DFT results

formula; case; theory; remark; Cu 2p3/2 core-level binding energy (CLBE, Fermi-level reference, aligned to one measured peak) [eV]; Cu 2p3/2 CLS relative to the substrate component [eV]
bare Cu(100); "surface Cu atom (bonded to 8 Cu, and to C of the adsorbate; 0.1 Å above the adsorbate-free surface's top heavy atom; one of 2 alike) beside intact adsorbed aniline, coverage 0.99 per nm²"; RPBE ΔSCF on r2SCAN+rVV10 geometries; its lab check passed, but had no case like this; 932.63; -0.18